DFT results

When a complex of a titanium atom occupying a silicon lattice site and an interstitial oxygen atom in 4H-carborundum (4H polytype, charge +1, spin 1/2, on the quasi-cubic site of Si, about Cs symmetry, nucleus: Si with 4 C at 1.84 to 1.88 Å, 1.84 Å from the atom with the most spin, mean of 2 alike) is calculated with PBEsol on HSE06 geometries (remark: the isotropic part lacks core polarization), the isotropic ²⁹Si hyperfine coupling a is 14.6 MHz and the axial ²⁹Si hyperfine coupling b (A∥ = a + 2b) is 0.11 MHz.